Calculated properties

KCa$_3$Pd$_8$ in R3m, #160 / DFT-r2SCAN / modulus of elasticity in shear: 38 GPa / Young's modulus E: 101 GPa
Na$_4$Zn$_3$S$_5$ in Pnma, #62 / DFT-r2SCAN / modulus of elasticity in shear: 26 GPa / Young's modulus E: 67 GPa
In3Se2S2 in C2/m / r²SCAN+rVV10 / modulus of elasticity in shear: 31 GPa / Young's modulus E: 78 GPa
melilite-type strontium magnesium disilicate / DFT-r2SCAN / modulus of elasticity in shear: 48 GPa / Young's modulus E: 123 GPa